DFT results

We ran HSE06 on r2SCAN geometries on an O atom (bonded to 3 In; 2.82 Å from the defect) at two interstitial H from a split H2 (charge 0; as one H on metal and a hydroxyl; the metals nearest to either H are Zn at 1.7 Å, In at 2.1 Å, In at 2.6 Å, In at 2.8 Å and In at 2.9 Å) in amorphous In-Zn oxide (In:Zn = 2:1) (remark: such values missed their lab check; a learned potential made the glass) and found that its C_Q(¹⁷O) is 5.37 MHz.

We ran DFT (r2SCAN) on an O atom (bonded to 1 In and 2 Ga at 1.84 to 2.15 Å) in amorphous oxide of In and Ga in the atomic ratio 3:1 (quenched structure 6, no defects) (remark: such values missed their lab check; a learned potential made the glass) and found that its C_Q(¹⁷O) is 4.28 MHz and its ηQ is 0.47.

When an O atom (bonded to 2 In and 2 Zn; 2.68 Å from the defect) at interstitial H (charge -1; as H on metal; nearest metals In at 1.9 Å, In at 2.0 Å, In at 2.6 Å, In at 3.2 Å and In at 3.5 Å) in amorphous oxide of In and Zn in the atomic ratio 1:1 is calculated with HSE06 on r2SCAN geometries (remark: such values missed their lab check; a learned potential made the glass; usually not the lowest form at this charge), the C_Q(¹⁷O) is 2.92 MHz.

When an O atom (bonded to 1 Ga and 2 Zn at 1.82 to 1.94 Å) in amorphous In-Ga-Zn oxide (In:Ga:Zn = 5:1:6) (defect-free, quenched sample 6) is calculated with HSE06 on r2SCAN geometries (remark: such values missed their lab check; a learned potential made the glass), the C_Q(¹⁷O) is 3.22 MHz.

When an O atom (bonded to 2 In and 2 Ga at 1.91 to 2.32 Å) in amorphous In-Ga oxide (In:Ga = 1:1) (defect-free, quenched sample 8) is calculated with DFT (r2SCAN) (remark: such values missed their lab check; a learned potential made the glass), the C_Q(¹⁷O) is 3.17 MHz and the ηQ is 0.85.

When an O atom (bonded to 3 Zn; to 4 Zn without the defect; 3.49 Å from the defect) at interstitial H (charge +1; as a hydroxyl; nearest metals Zn at 2.4 Å, Zn at 2.5 Å, Zn at 2.5 Å, Zn at 2.6 Å and Zn at 2.6 Å) in amorphous Ga-Zn oxide (Ga:Zn = 1:5) is calculated with DFT (r2SCAN) (remark: such values missed their lab check; a learned potential made the glass), the C_Q(¹⁷O) is 4.17 MHz and the ηQ is 0.25.

When an O atom (bonded to 3 In and 1 Zn; 3.20 Å from the defect) at interstitial H (charge -1; as a hydroxyl; nearest metals In at 2.4 Å, Zn at 2.5 Å, Zn at 2.5 Å, In at 2.6 Å and Zn at 3.4 Å) in amorphous In-Zn oxide (In:Zn = 1:2) is calculated with LAK on r2SCAN geometries (remark: such values missed their lab check; a learned potential made the glass; it may ionize in a larger cell; metals trap two of the electrons, and in HSE06 such forms are almost never as stable as charge +1), the C_Q(¹⁷O) is 2.91 MHz.

When an O atom (bonded to 4 In; 3.46 Å from the defect) at an O vacancy (charge +2; the missing O was bonded to 3 In; nearest metals In at 2.3 Å, In at 2.5 Å, In at 2.8 Å, In at 3.2 Å and In at 3.2 Å) in amorphous oxide of In and Zn in the atomic ratio 5:1 is calculated with LAK on r2SCAN geometries (remark: such values missed their lab check; a learned potential made the glass), the C_Q(¹⁷O) is 1.25 MHz.

We ran DFT (r2SCAN) on an O atom (neighbours Ga at 1.87 Å (which has 4 O), Ga at 1.93 Å (3 O), Zn at 2.10 Å (4 O); 2.94 Å from the defect) at an O vacancy (charge 0; the missing O was bonded to 2 Ga and 1 Zn; nearest metals Ga at 1.2 Å, Ga at 1.6 Å, Zn at 2.1 Å, Zn at 2.8 Å and Ga at 3.2 Å) in amorphous oxide of Ga and Zn in the atomic ratio 1:1 (remark: such values missed their lab check; a learned potential made the glass) and found that its C_Q(¹⁷O) is 3.97 MHz and its ηQ is 0.71.

When an O atom (bonded to 4 Zn at 1.91 to 1.98 Å) in amorphous phase of In-Ga-Zn-O with 1:3:6 cation stoichiometry (quenched structure 8, no defects) is calculated with DFT (r2SCAN) (remark: such values missed their lab check; a learned potential made the glass), the C_Q(¹⁷O) is 1.32 MHz and the ηQ is 0.37.

We ran HSE06 on r2SCAN geometries on an O atom (bonded to 4 In; 2.70 Å from the defect) at an O vacancy holding one H (charge +1; as H on metal; the missing O was bonded to 4 In; nearest metals In at 1.9 Å, In at 2.2 Å, In at 2.2 Å, In at 2.7 Å and In at 3.4 Å) in non-crystalline In₂O₃ (remark: such values missed their lab check; a learned potential made the glass) and found that its C_Q(¹⁷O) is 4.32 MHz.

When an O atom (bonded to 1 In and 2 Ga at 1.84 to 2.09 Å) in amorphous oxide of In and Ga in the atomic ratio 1:2 (quenched structure 5, no defects) is calculated with HSE06 on r2SCAN geometries (remark: such values missed their lab check; a learned potential made the glass), the C_Q(¹⁷O) is 5.61 MHz.

When an O atom (bonded to 2 In and 2 Zn; 3.96 Å from the defect) at two interstitial H from a split H2 (charge 0; as one H on metal and a hydroxyl; the metals nearest to either H are Zn at 1.6 Å, Ga at 2.4 Å, Zn at 2.5 Å, Ga at 2.6 Å and Zn at 2.7 Å) in InGaZnO₄ in a low-density amorphous state at 5.53 g/cm³ is calculated with DFT (r2SCAN) (remark: such values missed their lab check; a learned potential made the glass), the C_Q(¹⁷O) is 1.59 MHz and the ηQ is 0.77.

When an O atom (bonded to 4 In at 2.16 to 2.35 Å) in amorphous phase of In-Ga-Zn-O with 3:1:1 cation stoichiometry (quenched structure 8, no defects) is calculated with DFT (r2SCAN) (remark: such values missed their lab check; a learned potential made the glass), the C_Q(¹⁷O) is 3.26 MHz and the ηQ is 0.36.

When an O atom (bonded to 2 In and 1 Ga; 2.59 Å from the defect) at an O vacancy with one H 3.0 Å away (charge -1; as H on metal; the missing O was bonded to 3 Ga; the metals nearest to the vacant site are Ga at 1.4 Å, Ga at 1.7 Å, Ga at 2.2 Å, Ga at 3.5 Å and Ga at 3.5 Å) in amorphous oxide of In and Ga in the atomic ratio 1:5 is calculated with DFT (r2SCAN) (remark: such values missed their lab check; a learned potential made the glass; metals trap two of the electrons, and in HSE06 such forms are almost never as stable as charge +1; includes a lasting rearrangement of the glass), the C_Q(¹⁷O) is 6.06 MHz and the ηQ is 0.23.

We ran DFT (r2SCAN) on an O atom (bonded to 2 In and 1 Zn at 1.99 to 2.05 Å) in amorphous In-Ga-Zn oxide (In:Ga:Zn = 2:3:1) (defect-free, quenched sample 4) (remark: such values missed their lab check; a learned potential made the glass) and found that its C_Q(¹⁷O) is 5.89 MHz and its ηQ is 0.37.